DFT results

DFT-r2SCAN run on bcc Mo Σ19 (116)[11̄0] symmetric tilt grain boundary containing P, areal solute density 1/0.61 nm⁻² (remark: this method missed its lab check) finished: segregation energy at the most stable site, relative to a substitutional site in bulk Mo (negative = favorable segregation) = -2.52 eV